- KHPOF5 (P21): r2SCAN+rVV10 volume 15.1 Å³/atom